compound & space group & system & functional & remark & result \\
\hline
orthorhombic lead tetraborate & Pmn2$_1$, orthorhombic & gallium atom occupying a lead lattice site, on 1 of 4 sublattice sites & DFT (LDA) & doubtful & calculated largest energy gap near the Fermi level 2.061 eV \\
tetragonal VRu$_3$Si$_2$ (110) surface & P4/mmm, tetragonal & 8.2 Å slab & rMS-RPBEl & - & average DOS within approximately ±0.2 eV of the Fermi level 0.442 states/eV per atom; spin polarization near the Fermi level 19.29 % \\